We ran scalar-relativistic r2SCAN on the potassium–mercury neutral-atom pair in isolation (lowest electronic state found) and found that its highest occupied one-electron energy level at an internuclear separation of 1.3 Å is -2.71 eV, its highest occupied one-electron energy level at an internuclear separation of 1.4 Å is -2.61 eV, its highest occupied one-electron energy level at an internuclear separation of 1.5 Å is -2.49 eV, its highest occupied one-electron energy level at an internuclear separation of 1.6 Å is -2.37 eV, its highest occupied one-electron energy level at an internuclear separation of 1.8 Å is -2.16 eV and its highest occupied one-electron energy level at an internuclear separation of 2 Å is -2.00 eV.
When an isolated pair of neutral Mg and K atoms (lowest electronic state found) is calculated with scalar-relativistic r2SCAN, the highest occupied one-electron energy level at an internuclear separation of 1.5 Å is -2.46 eV, the highest occupied one-electron energy level at an internuclear separation of 1.6 Å is -2.48 eV, the highest occupied one-electron energy level at an internuclear separation of 1.8 Å is -2.45 eV, the highest occupied one-electron energy level at an internuclear separation of 2 Å is -2.35 eV, the highest occupied one-electron energy level at an internuclear separation of 2.2 Å is -2.23 eV and the highest occupied one-electron energy level at an internuclear separation of 2.4 Å is -2.11 eV.
When the lithium–titanium neutral-atom pair in isolation (lowest electronic state found) is calculated with scalar-relativistic r2SCAN, the highest occupied one-electron energy level at an internuclear separation of 1.3 Å is -3.76 eV, the highest occupied one-electron energy level at an internuclear separation of 1.4 Å is -3.73 eV, the highest occupied one-electron energy level at an internuclear separation of 1.5 Å is -3.71 eV, the highest occupied one-electron energy level at an internuclear separation of 1.6 Å is -3.69 eV, the highest occupied one-electron energy level at an internuclear separation of 1.8 Å is -3.61 eV and the highest occupied one-electron energy level at an internuclear separation of 2 Å is -3.39 eV.
We ran scalar-relativistic r2SCAN on an isolated pair of neutral Li and Kr atoms (lowest electronic state found) and found that its highest occupied one-electron energy level at an internuclear separation of 0.8 Å is -3.04 eV, its highest occupied one-electron energy level at an internuclear separation of 0.9 Å is -3.26 eV, its highest occupied one-electron energy level at an internuclear separation of 1 Å is -3.24 eV, its highest occupied one-electron energy level at an internuclear separation of 1.1 Å is -3.10 eV, its highest occupied one-electron energy level at an internuclear separation of 1.2 Å is -2.97 eV and its highest occupied one-electron energy level at an internuclear separation of 1.3 Å is -2.87 eV.
When an isolated pair of neutral H and C atoms (lowest electronic state found) is calculated with scalar-relativistic r2SCAN, the highest occupied one-electron energy level at an internuclear separation of 0.25 Å is -7.84 eV, the highest occupied one-electron energy level at an internuclear separation of 0.3 Å is -7.51 eV, the highest occupied one-electron energy level at an internuclear separation of 0.35 Å is -7.28 eV, the highest occupied one-electron energy level at an internuclear separation of 0.4 Å is -7.13 eV, the highest occupied one-electron energy level at an internuclear separation of 0.45 Å is -7.02 eV and the highest occupied one-electron energy level at an internuclear separation of 0.5 Å is -6.95 eV.
When the sulfur–chlorine neutral-atom pair in isolation (lowest electronic state found) is calculated with scalar-relativistic r2SCAN, the highest occupied one-electron energy level at an internuclear separation of 1.6 Å is -4.92 eV and the highest occupied one-electron energy level at an internuclear separation of 1.8 Å is -5.54 eV.
We ran scalar-relativistic r2SCAN on an isolated pair of neutral Li and Ba atoms (lowest electronic state found) and found that its highest occupied one-electron energy level at an internuclear separation of 0.1 Å is -2.08 eV, its highest occupied one-electron energy level at an internuclear separation of 0.125 Å is -2.00 eV, its highest occupied one-electron energy level at an internuclear separation of 0.15 Å is -2.47 eV, its highest occupied one-electron energy level at an internuclear separation of 0.2 Å is -2.57 eV, its highest occupied one-electron energy level at an internuclear separation of 0.25 Å is -2.57 eV and its highest occupied one-electron energy level at an internuclear separation of 0.3 Å is -2.63 eV.
We ran scalar-relativistic r2SCAN on an isolated pair of neutral Br and Ag atoms (lowest electronic state found) and found that its highest occupied one-electron energy level at an internuclear separation of 0.3 Å is -1.72 eV, its highest occupied one-electron energy level at an internuclear separation of 0.35 Å is -2.33 eV, its highest occupied one-electron energy level at an internuclear separation of 0.4 Å is -1.97 eV, its highest occupied one-electron energy level at an internuclear separation of 0.45 Å is -2.82 eV, its highest occupied one-electron energy level at an internuclear separation of 0.5 Å is -2.86 eV and its highest occupied one-electron energy level at an internuclear separation of 0.6 Å is -3.03 eV.
We ran scalar-relativistic r2SCAN on the lithium–bismuth neutral-atom pair in isolation (lowest electronic state found) and found that its highest occupied one-electron energy level at an internuclear separation of 0.9 Å is -5.81 eV, its highest occupied one-electron energy level at an internuclear separation of 1 Å is -5.63 eV, its highest occupied one-electron energy level at an internuclear separation of 1.1 Å is -5.47 eV, its highest occupied one-electron energy level at an internuclear separation of 1.2 Å is -5.32 eV, its highest occupied one-electron energy level at an internuclear separation of 1.3 Å is -5.18 eV and its highest occupied one-electron energy level at an internuclear separation of 1.4 Å is -5.05 eV.
We ran scalar-relativistic r2SCAN on an isolated pair of neutral Li and Pt atoms (lowest electronic state found) and found that its highest occupied one-electron energy level at an internuclear separation of 1.5 Å is -5.02 eV, its highest occupied one-electron energy level at an internuclear separation of 1.6 Å is -5.30 eV and its highest occupied one-electron energy level at an internuclear separation of 1.8 Å is -5.08 eV.
We ran scalar-relativistic r2SCAN on an isolated pair of neutral Mg and Br atoms (lowest electronic state found) and found that its highest occupied one-electron energy level at an internuclear separation of 2 Å is -4.64 eV and its highest occupied one-electron energy level at an internuclear separation of 2.2 Å is -4.90 eV.
We ran scalar-relativistic r2SCAN on the isolated neutral He–He diatomic system (lowest electronic state found) and found that its highest occupied one-electron energy level at an internuclear separation of 0.25 Å is -4.84 eV, its highest occupied one-electron energy level at an internuclear separation of 0.3 Å is -4.40 eV, its highest occupied one-electron energy level at an internuclear separation of 0.35 Å is -4.15 eV, its highest occupied one-electron energy level at an internuclear separation of 0.4 Å is -3.67 eV, its highest occupied one-electron energy level at an internuclear separation of 0.45 Å is -3.74 eV and its highest occupied one-electron energy level at an internuclear separation of 0.5 Å is -4.11 eV.
We ran scalar-relativistic r2SCAN on the tellurium–iridium neutral-atom pair in isolation (lowest electronic state found) and found that its highest occupied one-electron energy level at an internuclear separation of 0.4 Å is -2.86 eV, its highest occupied one-electron energy level at an internuclear separation of 0.45 Å is -5.81 eV, its highest occupied one-electron energy level at an internuclear separation of 0.5 Å is -6.73 eV, its highest occupied one-electron energy level at an internuclear separation of 0.6 Å is -2.21 eV, its highest occupied one-electron energy level at an internuclear separation of 0.7 Å is -3.15 eV and its highest occupied one-electron energy level at an internuclear separation of 0.8 Å is -3.94 eV.
We ran scalar-relativistic r2SCAN on the phosphorus–potassium neutral-atom pair in isolation (lowest electronic state found) and found that its highest occupied one-electron energy level at an internuclear separation of 0.15 Å is -3.82 eV, its highest occupied one-electron energy level at an internuclear separation of 0.2 Å is -3.33 eV, its highest occupied one-electron energy level at an internuclear separation of 0.25 Å is -3.23 eV, its highest occupied one-electron energy level at an internuclear separation of 0.3 Å is -3.11 eV, its highest occupied one-electron energy level at an internuclear separation of 0.35 Å is -6.45 eV and its highest occupied one-electron energy level at an internuclear separation of 0.4 Å is -7.97 eV.
We ran scalar-relativistic r2SCAN on the tungsten–platinum neutral-atom pair in isolation (lowest electronic state found) and found that its highest occupied one-electron energy level at an internuclear separation of 1.6 Å is -3.92 eV, its highest occupied one-electron energy level at an internuclear separation of 1.8 Å is -4.12 eV, its highest occupied one-electron energy level at an internuclear separation of 2 Å is -3.92 eV and its highest occupied one-electron energy level at an internuclear separation of 2.2 Å is -4.35 eV.
We ran scalar-relativistic r2SCAN on the nitrogen–molybdenum neutral-atom pair in isolation (lowest electronic state found) and found that its highest occupied one-electron energy level at an internuclear separation of 0.45 Å is -3.69 eV, its highest occupied one-electron energy level at an internuclear separation of 0.5 Å is -3.53 eV, its highest occupied one-electron energy level at an internuclear separation of 0.6 Å is -3.42 eV, its highest occupied one-electron energy level at an internuclear separation of 0.7 Å is -2.96 eV, its highest occupied one-electron energy level at an internuclear separation of 0.8 Å is -2.26 eV and its highest occupied one-electron energy level at an internuclear separation of 0.9 Å is -3.24 eV.
When an isolated pair of neutral He and B atoms (lowest electronic state found) is calculated with scalar-relativistic r2SCAN, the highest occupied one-electron energy level at an internuclear separation of 2 Å is -4.47 eV, the highest occupied one-electron energy level at an internuclear separation of 2.2 Å is -4.50 eV, the highest occupied one-electron energy level at an internuclear separation of 2.4 Å is -4.53 eV and the highest occupied one-electron energy level at an internuclear separation of 2.6 Å is -4.55 eV.
We ran scalar-relativistic r2SCAN on the silicon–iodine neutral-atom pair in isolation (lowest electronic state found) and found that its highest occupied one-electron energy level at an internuclear separation of 1.2 Å is -2.75 eV, its highest occupied one-electron energy level at an internuclear separation of 1.3 Å is -2.79 eV, its highest occupied one-electron energy level at an internuclear separation of 1.4 Å is -2.86 eV, its highest occupied one-electron energy level at an internuclear separation of 1.5 Å is -2.97 eV, its highest occupied one-electron energy level at an internuclear separation of 1.6 Å is -3.10 eV and its highest occupied one-electron energy level at an internuclear separation of 1.8 Å is -3.42 eV.
When an isolated pair of neutral P and Os atoms (lowest electronic state found) is calculated with scalar-relativistic r2SCAN, the highest occupied one-electron energy level at an internuclear separation of 0.6 Å is -5.42 eV, the highest occupied one-electron energy level at an internuclear separation of 0.7 Å is -5.64 eV, the highest occupied one-electron energy level at an internuclear separation of 0.8 Å is -5.29 eV, the highest occupied one-electron energy level at an internuclear separation of 0.9 Å is -4.35 eV, the highest occupied one-electron energy level at an internuclear separation of 1 Å is -3.73 eV and the highest occupied one-electron energy level at an internuclear separation of 1.1 Å is -4.14 eV.
We ran scalar-relativistic r2SCAN on the iron–barium neutral-atom pair in isolation (lowest electronic state found) and found that its highest occupied one-electron energy level at an internuclear separation of 2.2 Å is -2.68 eV.
We ran scalar-relativistic r2SCAN on the germanium–molybdenum neutral-atom pair in isolation (lowest electronic state found) and found that its highest occupied one-electron energy level at an internuclear separation of 0.7 Å is -5.19 eV, its highest occupied one-electron energy level at an internuclear separation of 0.8 Å is -5.16 eV, its highest occupied one-electron energy level at an internuclear separation of 0.9 Å is -4.62 eV, its highest occupied one-electron energy level at an internuclear separation of 1 Å is -3.97 eV, its highest occupied one-electron energy level at an internuclear separation of 1.1 Å is -3.41 eV and its highest occupied one-electron energy level at an internuclear separation of 1.2 Å is -3.95 eV.
We ran scalar-relativistic r2SCAN on the krypton–osmium neutral-atom pair in isolation (lowest electronic state found) and found that its highest occupied one-electron energy level at an internuclear separation of 0.35 Å is -3.35 eV, its highest occupied one-electron energy level at an internuclear separation of 0.4 Å is -4.95 eV, its highest occupied one-electron energy level at an internuclear separation of 0.45 Å is -5.93 eV, its highest occupied one-electron energy level at an internuclear separation of 0.5 Å is -5.91 eV, its highest occupied one-electron energy level at an internuclear separation of 0.6 Å is -5.75 eV and its highest occupied one-electron energy level at an internuclear separation of 0.7 Å is -5.74 eV.
We ran scalar-relativistic r2SCAN on the silicon–scandium neutral-atom pair in isolation (lowest electronic state found) and found that its highest occupied one-electron energy level at an internuclear separation of 0.15 Å is -5.19 eV, its highest occupied one-electron energy level at an internuclear separation of 0.2 Å is -4.75 eV, its highest occupied one-electron energy level at an internuclear separation of 0.25 Å is -4.41 eV, its highest occupied one-electron energy level at an internuclear separation of 0.3 Å is -3.82 eV, its highest occupied one-electron energy level at an internuclear separation of 0.35 Å is -1.95 eV and its highest occupied one-electron energy level at an internuclear separation of 0.4 Å is -2.12 eV.
We ran scalar-relativistic r2SCAN on the silver–lutetium neutral-atom pair in isolation (lowest electronic state found) and found that its highest occupied one-electron energy level at an internuclear separation of 1.5 Å is -3.65 eV, its highest occupied one-electron energy level at an internuclear separation of 1.6 Å is -3.46 eV, its highest occupied one-electron energy level at an internuclear separation of 1.8 Å is -3.65 eV, its highest occupied one-electron energy level at an internuclear separation of 2 Å is -3.71 eV, its highest occupied one-electron energy level at an internuclear separation of 2.2 Å is -3.78 eV and its highest occupied one-electron energy level at an internuclear separation of 2.4 Å is -3.84 eV.
We ran scalar-relativistic r2SCAN on the phosphorus–strontium neutral-atom pair in isolation (lowest electronic state found) and found that its highest occupied one-electron energy level at an internuclear separation of 0.2 Å is -4.54 eV, its highest occupied one-electron energy level at an internuclear separation of 0.25 Å is -6.06 eV, its highest occupied one-electron energy level at an internuclear separation of 0.3 Å is -5.69 eV, its highest occupied one-electron energy level at an internuclear separation of 0.35 Å is -4.54 eV, its highest occupied one-electron energy level at an internuclear separation of 0.4 Å is -3.73 eV and its highest occupied one-electron energy level at an internuclear separation of 0.45 Å is -3.03 eV.
When an isolated pair of neutral Zn and Tl atoms (lowest electronic state found) is calculated with scalar-relativistic r2SCAN, the highest occupied one-electron energy level at an internuclear separation of 0.8 Å is -5.40 eV, the highest occupied one-electron energy level at an internuclear separation of 0.9 Å is -5.62 eV, the highest occupied one-electron energy level at an internuclear separation of 1 Å is -5.02 eV, the highest occupied one-electron energy level at an internuclear separation of 1.1 Å is -5.54 eV, the highest occupied one-electron energy level at an internuclear separation of 1.2 Å is -5.34 eV and the highest occupied one-electron energy level at an internuclear separation of 1.3 Å is -5.09 eV.
We ran scalar-relativistic r2SCAN on the ruthenium–indium neutral-atom pair in isolation (lowest electronic state found) and found that its highest occupied one-electron energy level at an internuclear separation of 2.4 Å is -4.07 eV.
We ran scalar-relativistic r2SCAN on the beryllium–calcium neutral-atom pair in isolation (lowest electronic state found) and found that its highest occupied one-electron energy level at an internuclear separation of 2.2 Å is -3.47 eV, its highest occupied one-electron energy level at an internuclear separation of 2.4 Å is -3.23 eV, its highest occupied one-electron energy level at an internuclear separation of 2.6 Å is -3.03 eV and its highest occupied one-electron energy level at an internuclear separation of 2.8 Å is -3.53 eV.
When an isolated pair of neutral Cs and Re atoms (lowest electronic state found) is calculated with scalar-relativistic r2SCAN, the highest occupied one-electron energy level at an internuclear separation of 2.6 Å is -2.97 eV, the highest occupied one-electron energy level at an internuclear separation of 2.8 Å is -2.60 eV and the highest occupied one-electron energy level at an internuclear separation of 3 Å is -2.28 eV.
We ran scalar-relativistic r2SCAN on the argon–molybdenum neutral-atom pair in isolation (lowest electronic state found) and found that its highest occupied one-electron energy level at an internuclear separation of 3.25 Å is -4.55 eV and its highest occupied one-electron energy level at an internuclear separation of 3.5 Å is -4.67 eV.
When the palladium–antimony neutral-atom pair in isolation (lowest electronic state found) is calculated with scalar-relativistic r2SCAN, the highest occupied one-electron energy level at an internuclear separation of 0.8 Å is -5.13 eV, the highest occupied one-electron energy level at an internuclear separation of 0.9 Å is -6.05 eV, the highest occupied one-electron energy level at an internuclear separation of 1 Å is -6.17 eV, the highest occupied one-electron energy level at an internuclear separation of 1.1 Å is -5.26 eV, the highest occupied one-electron energy level at an internuclear separation of 1.2 Å is -4.54 eV and the highest occupied one-electron energy level at an internuclear separation of 1.3 Å is -5.00 eV.
When the cobalt–yttrium neutral-atom pair in isolation (lowest electronic state found) is calculated with scalar-relativistic r2SCAN, the highest occupied one-electron energy level at an internuclear separation of 1.2 Å is -3.51 eV, the highest occupied one-electron energy level at an internuclear separation of 1.3 Å is -3.51 eV, the highest occupied one-electron energy level at an internuclear separation of 1.4 Å is -3.56 eV, the highest occupied one-electron energy level at an internuclear separation of 1.5 Å is -3.63 eV, the highest occupied one-electron energy level at an internuclear separation of 1.6 Å is -3.73 eV and the highest occupied one-electron energy level at an internuclear separation of 1.8 Å is -3.95 eV.